First-principles data

Task: estimate the harmonic transition-state theory on optB88-vdW//rev-vdW-DF2 result for the reaction H2* → 2 H* on Al-terminated Al3Ti(110) precovered with 17.1 Al per nm² (1.4 nm² cell) (remark: the same calculation in rev-vdW-DF2 missed its lab check on clean surfaces' barriers; DFT didn't follow the whole path).
Answer: log10 of the rate constant of the forward reaction in s⁻¹ at 200 °C 0.3, log10 of the rate constant of the forward reaction in s⁻¹ at 300 °C 1.9, log10 of the rate constant of the forward reaction in s⁻¹ at 400 °C 3.1, log10 of the backward rate constant in site⁻¹ s⁻¹ at 300 °C and unit coverages 6.4 and log10 of the reactive sticking coefficient at 300 °C -9.2

Q: What does harmonic transition-state theory on r2SCAN+rVV10//rev-vdW-DF2 give for CH₃CH₂CH₂C(a) → CH₃CH₂CHC(a) + H(a) on the Ir(100) facet (remark: the same calculation in rev-vdW-DF2 missed its lab check on barriers)?
A: The log10 of the rate constant of the forward reaction in s⁻¹ at 200 °C is 7.6, the log10 of the rate constant of the forward reaction in s⁻¹ at 300 °C is 8.6, the log10 of the rate constant of the forward reaction in s⁻¹ at 400 °C is 9.3 and the log10 of the backward rate constant in site⁻¹ s⁻¹ at 300 °C and unit coverages is 5.9.

Task: estimate the harmonic transition-state theory on r2SCAN+rVV10//rev-vdW-DF2 result for CH₃C(CH₃)N* → CH₃C(CH₂)N* + H* on the Ni/Si-terminated NiSi(010) surface (lattice parameters b < a < c) (remark: the same calculation in rev-vdW-DF2 missed its lab check on barriers).
Answer: log10 of the rate constant of the forward reaction in s⁻¹ at 200 °C 5.1, log10 of the rate constant of the forward reaction in s⁻¹ at 300 °C 6.2, log10 of the rate constant of the forward reaction in s⁻¹ at 400 °C 7.1 and log10 of the backward rate constant in site⁻¹ s⁻¹ at 300 °C and unit coverages 4.2

Q: What does harmonic transition-state theory on r2SCAN+rVV10//rev-vdW-DF2 give for AlH₃Cl* → AlH₃* + Cl*, Al/Cu-terminated θ-CuAl₂(101) (remark: the same calculation in rev-vdW-DF2 missed its lab check on barriers)?
A: The log10 of the rate constant of the forward reaction in s⁻¹ at 200 °C is 11.1, the log10 of the rate constant of the forward reaction in s⁻¹ at 300 °C is 11.4, the log10 of the rate constant of the forward reaction in s⁻¹ at 400 °C is 11.6 and the log10 of the backward rate constant in site⁻¹ s⁻¹ at 300 °C and unit coverages is 9.4.

Task: estimate the harmonic transition-state theory on RPBE//rev-vdW-DF2 result for the reaction Pt(CH3)* → Pt(CH2)* + H* on Pt(111) (remark: the barrier may be too low, as DFT didn't follow the whole path).
Answer: log10 of the rate constant of the forward reaction in s⁻¹ at 200 °C 2.3, log10 of the rate constant of the forward reaction in s⁻¹ at 300 °C 4.0, log10 of the rate constant of the forward reaction in s⁻¹ at 400 °C 5.3 and log10 of the backward rate constant in site⁻¹ s⁻¹ at 300 °C and unit coverages 7.0

Q: What does harmonic transition-state theory on RPBE//rev-vdW-DF2 give for the reaction SiCl* → Cl* + Si* on Si-terminated tetragonal WSi2(112) precovered with 14.5 Si per nm² (1.24 nm² cell) (remark: the surface itself rearranges; the layer rearranges into a lower form than its reference; the search may have missed a lower arrangement of the layer)?
A: The log10 of the rate constant of the forward reaction in s⁻¹ at 200 °C is 0.9, the log10 of the rate constant of the forward reaction in s⁻¹ at 300 °C is 2.9 and the log10 of the rate constant of the forward reaction in s⁻¹ at 400 °C is 4.3.

Q: What does harmonic transition-state theory on optB88-vdW//rev-vdW-DF2 give for the reaction Al(EtCp)I* → Al(EtCp)* + I* on Al/Co-terminated CoAl(110) (remark: the same calculation in rev-vdW-DF2 missed its lab check on barriers; an adsorbate's ring lies on the surface, and has nearly left its metal; an earlier saddle may be higher)?
A: The log10 of the rate constant of the forward reaction in s⁻¹ at 200 °C is 6.6, the log10 of the rate constant of the forward reaction in s⁻¹ at 300 °C is 7.5 and the log10 of the rate constant of the forward reaction in s⁻¹ at 400 °C is 8.2.

Task: estimate the harmonic transition-state theory on rev-vdW-DF2 result for the reaction MoCp(CO)2(NO)* → Mo(CO)2(NO)* + (Cp)* on Mo(110) precovered with 6.8 O per nm² (1.75 nm² cell) (remark: this method missed its lab check on clean surfaces' barriers; an adsorbed state may be short-lived; DFT didn't follow the whole path; the saddle is mainly another motion than the bond's breaking; may be too fast, as any rise to the separated fragments isn't counted).
Answer: log10 of the rate constant of the forward reaction in s⁻¹ at 200 °C -22.2, log10 of the rate constant of the forward reaction in s⁻¹ at 300 °C -15.9 and log10 of the rate constant of the forward reaction in s⁻¹ at 400 °C -11.5

Task: estimate the harmonic transition-state theory on RPBE//rev-vdW-DF2 result for loss of CH₃CH(CH₂)CH₃ from Al(CH₃CH(CH₂)CH₃)2(EtCp)* to give Al(CH₃CH(CH₂)CH₃)(EtCp)* and CH₃CH(CH₂)CH₃* on the Al termination of RuAl(100) (remark: an adsorbate's ring lies on the surface, and has nearly left its metal).
Answer: log10 of the rate constant of the forward reaction in s⁻¹ at 200 °C 4.9, log10 of the rate constant of the forward reaction in s⁻¹ at 300 °C 6.1 and log10 of the rate constant of the forward reaction in s⁻¹ at 400 °C 6.9

Q: What does harmonic transition-state theory on r2SCAN+rVV10//rev-vdW-DF2 give for the surface reaction TiI₂_ads → TiI_ads + I_ads on Ti₅Si₃(0001), Si/Ti termination (remark: the same calculation in rev-vdW-DF2 missed its lab check on barriers; run without spin, with rev-vdW-DF2's change with spin added)?
A: The log10 of the rate constant of the forward reaction in s⁻¹ at 200 °C is 11.6, the log10 of the rate constant of the forward reaction in s⁻¹ at 300 °C is 11.7 and the log10 of the rate constant of the forward reaction in s⁻¹ at 400 °C is 11.8.

Task: estimate the harmonic transition-state theory on rev-vdW-DF2 result for SiHCl₃* → SiHCl₂* + Cl* on Br-precovered, Si-terminated Mo₃Si(110) (7.4 Br/nm²) (1.35 nm² cell) (remark: this method missed its lab check on clean surfaces' barriers; the barrier may be too high, as the path starts above the reactants' lowest state; the layer rearranges into a higher form than its reference, and a lower one may exist; a lower path may have been missed).
Answer: log10 of the rate constant of the forward reaction in s⁻¹ at 200 °C -12.2, log10 of the rate constant of the forward reaction in s⁻¹ at 300 °C -8.1, log10 of the rate constant of the forward reaction in s⁻¹ at 400 °C -5.2 and common logarithm of the reaction probability per surface collision from the gas phase at 300 °C, layer blocking not included -21.7

Q: What does harmonic transition-state theory on optB88-vdW//rev-vdW-DF2 give for scission of surface-bound CH₃C(O)₂CHC(C)O into surface-bound CH₃C(O)₂CHCO and a carbon adatom on Rh(100) (remark: the same calculation in rev-vdW-DF2 missed its lab check on barriers)?
A: The log10 of the rate constant of the forward reaction in s⁻¹ at 200 °C is 4.6, the log10 of the rate constant of the forward reaction in s⁻¹ at 300 °C is 6.1, the log10 of the rate constant of the forward reaction in s⁻¹ at 400 °C is 7.3 and the log10 of the backward rate constant in site⁻¹ s⁻¹ at 300 °C and unit coverages is -2.5.

Task: estimate the harmonic transition-state theory on optB88-vdW//rev-vdW-DF2 result for the reaction SiBrCl3* → SiBrCl2* + Cl* on Si-terminated HfSi(210) (axes b < c < a) (remark: the same calculation in rev-vdW-DF2 missed its lab check on barriers).
Answer: log10 of the rate constant of the forward reaction in s⁻¹ at 200 °C 8.7, log10 of the rate constant of the forward reaction in s⁻¹ at 300 °C 9.3, log10 of the rate constant of the forward reaction in s⁻¹ at 400 °C 9.8, log10 of the backward rate constant in site⁻¹ s⁻¹ at 300 °C and unit coverages -11.4 and log10 of the reactive sticking coefficient at 300 °C -0.5

Task: estimate the harmonic transition-state theory on rev-vdW-DF2 result for Si₃H₈* → SiH₃SiH₂SiH₂* + H* on the Si-terminated NbSi₂(101̄2) surface with 7.8 CH₃/nm² preadsorbed (1.53 nm² cell) (remark: this method missed its lab check on clean surfaces' barriers; the surface itself rearranges; it may split as it lands; may include a further rebuilding of the surface; getting through the layer probably has a higher barrier).
Answer: log10 of the rate constant of the forward reaction in s⁻¹ at 200 °C 11.8, log10 of the rate constant of the forward reaction in s⁻¹ at 300 °C 11.6 and log10 of the rate constant of the forward reaction in s⁻¹ at 400 °C 11.5

Q: What does harmonic transition-state theory on r2SCAN+rVV10//rev-vdW-DF2 give for the surface reaction ZrI₄* + AlH₃* → AlH₃I* + ZrI₃* on Al-terminated D0_23-ZrAl₃(110) (remark: the same calculation in rev-vdW-DF2 missed its lab check on barriers)?
A: The 200 °C forward rate constant per site at unit coverages, log10(k/s⁻¹) is 3.2, the 300 °C forward rate constant per site at unit coverages, log10(k/s⁻¹) is 4.8, the 400 °C forward rate constant per site at unit coverages, log10(k/s⁻¹) is 5.9 and the log10 of the backward rate constant in site⁻¹ s⁻¹ at 300 °C and unit coverages is 8.3.

Task: estimate the harmonic transition-state theory on r2SCAN+rVV10//rev-vdW-DF2 result for the reaction Al(CH3CH(CH2)CH3)(Cp)* → Al(Cp)* + CH3CH(CH2)CH3* on Al/Ir-terminated IrAl(110) (remark: the same calculation in rev-vdW-DF2 missed its lab check on barriers; an adsorbate's ring lies on the surface, and has nearly left its metal; the barrier may be far too high, as the top wasn't joined to the reactant; no saddle, as the path falls straight to the products).
Answer: log10 of the rate constant of the forward reaction in s⁻¹ at 200 °C -1.1, log10 of the rate constant of the forward reaction in s⁻¹ at 300 °C 1.5 and log10 of the rate constant of the forward reaction in s⁻¹ at 400 °C 3.4

Task: estimate the harmonic transition-state theory on RPBE//rev-vdW-DF2 result for HCHO(ads) → HCO(ads) + H(ads) on Ru(0001) at a CO precoverage of 9.8 nm⁻² (1.02 nm² cell).
Answer: log10 of the rate constant of the forward reaction in s⁻¹ at 200 °C 7.5, log10 of the rate constant of the forward reaction in s⁻¹ at 300 °C 8.3, log10 of the rate constant of the forward reaction in s⁻¹ at 400 °C 8.9 and log10 of the backward rate constant in site⁻¹ s⁻¹ at 300 °C and unit coverages 6.5

Q: What does harmonic transition-state theory on rev-vdW-DF2 give for H–O bond scission of OH* to H* + O* over the Al termination of NiAl(100) (remark: this method missed its lab check on barriers)?
A: The log10 of the rate constant of the forward reaction in s⁻¹ at 200 °C is 6.6, the log10 of the rate constant of the forward reaction in s⁻¹ at 300 °C is 7.7, the log10 of the rate constant of the forward reaction in s⁻¹ at 400 °C is 8.5 and the log10 of the backward rate constant in site⁻¹ s⁻¹ at 300 °C and unit coverages is 2.8.

Task: estimate the harmonic transition-state theory on RPBE//rev-vdW-DF2 result for the reaction HfH(cyclo[CCHCHCHCH])Cp(NH)* → HfH(cyclo[CCHCHCHCH])(NH)* + (Cp)* on Hf/N-terminated HfN(100) (remark: the saddle has no imaginary mode on a rigid slab; the barrier may be too low, as DFT didn't follow the whole path).
Answer: log10 of the rate constant of the forward reaction in s⁻¹ at 200 °C 0.2, log10 of the rate constant of the forward reaction in s⁻¹ at 300 °C 2.3, log10 of the rate constant of the forward reaction in s⁻¹ at 400 °C 3.7 and log10 of the backward rate constant in site⁻¹ s⁻¹ at 300 °C and unit coverages 3.9

Q: What does harmonic transition-state theory on r2SCAN+rVV10//rev-vdW-DF2 give for the surface reaction CH₃CNCH₂_ads → CH₃CNCH_ads + H_ads on CoSi₂(110), Co/Si termination (remark: the same calculation in rev-vdW-DF2 missed its lab check on barriers)?
A: The log10 of the rate constant of the forward reaction in s⁻¹ at 200 °C is 5.0, the log10 of the rate constant of the forward reaction in s⁻¹ at 300 °C is 6.5, the log10 of the rate constant of the forward reaction in s⁻¹ at 400 °C is 7.5 and the log10 of the backward rate constant in site⁻¹ s⁻¹ at 300 °C and unit coverages is 7.2.

Q: What does harmonic transition-state theory on rev-vdW-DF2 give for the reaction NiCp(NO)* → Ni(NO)* + (Cp)* on Ni-terminated δ-Ni2Si(100) (axes b < a < c) precovered with 2.9 N(CH3)2 per nm² (1.05 nm² cell) (remark: this method missed its lab check on clean surfaces' barriers; the layer rearranges into a higher form than its reference, and a lower one may exist; an adsorbate's ring lies on the surface, and has nearly left its metal; the barrier may be too high, as the path starts above the reactants' lowest state; a lower path, on which other bonds change too, may exist; may be too fast, as any rise to the separated fragments isn't counted)?
A: The log10 of the rate constant of the forward reaction in s⁻¹ at 200 °C is -1.5, the log10 of the rate constant of the forward reaction in s⁻¹ at 300 °C is 1.2 and the log10 of the rate constant of the forward reaction in s⁻¹ at 400 °C is 3.0.

Task: estimate the harmonic transition-state theory on rev-vdW-DF2 result for the reaction PF3* → PF2* + F* on Si-terminated Mo5Si3(110) (remark: this method missed its lab check on barriers).
Answer: log10 of the rate constant of the forward reaction in s⁻¹ at 200 °C 3.8, log10 of the rate constant of the forward reaction in s⁻¹ at 300 °C 5.3, log10 of the rate constant of the forward reaction in s⁻¹ at 400 °C 6.4, log10 of the backward rate constant in site⁻¹ s⁻¹ at 300 °C and unit coverages -4.0 and log10 of the reactive sticking coefficient at 300 °C -1.2

Task: estimate the harmonic transition-state theory on r2SCAN+rVV10//rev-vdW-DF2 result for the reaction Ti(N(CH3)2)3(Cp)* → Ti(cyclo[CCHCHCHCH])(N(CH3)2)3* + H* on Si-terminated C54-TiSi2(111) precovered with 13.2 H per nm² (1.82 nm² cell) (remark: the same calculation in rev-vdW-DF2 missed its lab check on clean surfaces' barriers; the surface itself rearranges; the layer rearranges into a lower form than its reference; the layer has a lower arrangement that the search missed; counts from the reactant's rearranged layer; the top may be too high, as its layer is in a higher form than the reactant's; the search may have missed a lower arrangement of the layer; may include a further rebuilding of the surface; may be too fast, as any rise to the separated fragments isn't counted).
Answer: log10 of the rate constant of the forward reaction in s⁻¹ at 200 °C -0.8, log10 of the rate constant of the forward reaction in s⁻¹ at 300 °C 1.1 and log10 of the rate constant of the forward reaction in s⁻¹ at 400 °C 2.3

Q: What does harmonic transition-state theory on rev-vdW-DF2 give for the reaction Cu(acac)2* → Cu(CH3C(O)CHC(CH2)O)(acac)* + H* on Al/Cu-terminated η2-CuAl(001) (axes b < c < a) (acac: acetylacetonate) (remark: this method missed its lab check on barriers; it probably has a faster way to split)?
A: The log10 of the rate constant of the forward reaction in s⁻¹ at 200 °C is 5.2, the log10 of the rate constant of the forward reaction in s⁻¹ at 300 °C is 6.2, the log10 of the rate constant of the forward reaction in s⁻¹ at 400 °C is 7.0, the log10 of the backward rate constant in site⁻¹ s⁻¹ at 300 °C and unit coverages is 0.6 and the log10 of the reactive sticking coefficient at 300 °C is 0.0.

Task: estimate the harmonic transition-state theory on optB88-vdW//rev-vdW-DF2 result for the reaction AlI3* → AlI2* + I* on Al/Rh-terminated RhAl(110) precovered with 4.9 I per nm² (1.01 nm² cell) (remark: the same calculation in rev-vdW-DF2 missed its lab check on clean surfaces' barriers; an adsorbed state may be short-lived; the barrier may be too high, as the path starts above the reactants' lowest state; no saddle, and the path may rise further; may be too fast, as any rise to the separated fragments isn't counted).
Answer: log10 of the rate constant of the forward reaction in s⁻¹ at 200 °C 8.0, log10 of the rate constant of the forward reaction in s⁻¹ at 300 °C 8.8 and log10 of the rate constant of the forward reaction in s⁻¹ at 400 °C 9.4

Task: estimate the harmonic transition-state theory on r2SCAN+rVV10//rev-vdW-DF2 result for the reaction MoO2I2* → MoOI2* + O* on Mo/Si-terminated tetragonal MoSi2(110) (remark: the same calculation in rev-vdW-DF2 missed its lab check on barriers; it probably has a faster way to split; no saddle, as the path falls straight to the products).
Answer: log10 of the rate constant of the forward reaction in s⁻¹ at 200 °C 13.0, log10 of the rate constant of the forward reaction in s⁻¹ at 300 °C 13.0, log10 of the rate constant of the forward reaction in s⁻¹ at 400 °C 12.8, log10 of the backward rate constant in site⁻¹ s⁻¹ at 300 °C and unit coverages 9.2 and log10 of the reactive sticking coefficient at 300 °C 0.0

Task: estimate the harmonic transition-state theory on RPBE//rev-vdW-DF2 result for the reaction CH3CHCH* → CH3CCH* + H* on Al-terminated Ni2Al3(10-11).
Answer: log10 of the rate constant of the forward reaction in s⁻¹ at 200 °C 8.2, log10 of the rate constant of the forward reaction in s⁻¹ at 300 °C 9.0, log10 of the rate constant of the forward reaction in s⁻¹ at 400 °C 9.7 and log10 of the backward rate constant in site⁻¹ s⁻¹ at 300 °C and unit coverages 5.3

Q: What does harmonic transition-state theory on optB88-vdW//rev-vdW-DF2 give for the decomposition of adsorbed MoO(HCl)(NH) to adsorbed MoO(NH) and HCl over the Mo/N-terminated (001) surface of β-Mo₂N (remark: the same calculation in rev-vdW-DF2 missed its lab check on barriers; the program warned about an electronic state; no saddle was found on the path)?
A: The log10 of the rate constant of the forward reaction in s⁻¹ at 200 °C is 11.2, the log10 of the rate constant of the forward reaction in s⁻¹ at 300 °C is 11.9, the log10 of the rate constant of the forward reaction in s⁻¹ at 400 °C is 12.4 and the log10 of the backward rate constant in site⁻¹ s⁻¹ at 300 °C and unit coverages is 10.5.

Q: What does harmonic transition-state theory on RPBE//rev-vdW-DF2 give for the reaction Co(iPr-amd)2* + H* → Co(iPr-amd)* + HiPr-amd* on Co/Si-terminated CoSi(100) precovered with 10.2 H per nm² (1.56 nm² cell, HiPr-amd: N,N'-diisopropylacetamidine, iPr-amd: N,N'-diisopropylacetamidinate) (remark: close to its periodic image, so may depend on the cell's size; the barrier may be far too high, as the path may not begin at the reactant's lowest pose; may be too fast, as any rise to the separated fragments isn't counted)?
A: The 200 °C forward rate constant per site at unit coverages, log10(k/s⁻¹) is -0.4, the 300 °C forward rate constant per site at unit coverages, log10(k/s⁻¹) is 2.1 and the 400 °C forward rate constant per site at unit coverages, log10(k/s⁻¹) is 3.9.

Q: What does harmonic transition-state theory on rev-vdW-DF2 give for the surface reaction RuCl₂(CO)₃* → RuCl(CO)₃* + Cl* on CsCl-type RuSi (110), Ru/Si-terminated, carrying 5.1 Cl per nm² beforehand (0.97 nm² cell) (remark: this method missed its lab check on clean surfaces' barriers; the surface itself rearranges; an adsorbed state may be short-lived; the layer rearranges into a higher form than its reference, and a lower one may exist; may be too fast, as any rise to the separated fragments isn't counted)?
A: The log10 of the rate constant of the forward reaction in s⁻¹ at 200 °C is 10.4, the log10 of the rate constant of the forward reaction in s⁻¹ at 300 °C is 10.9 and the log10 of the rate constant of the forward reaction in s⁻¹ at 400 °C is 11.3.